When ScOs2 (No. 194) is calculated with vdW-DF3-opt2, the spin moment per Os atom is 0.00 μ_B. When C14 YOs2 (No. 194) is calculated with r2SCAN, the spin moment per Os atom is 0.00 μ_B.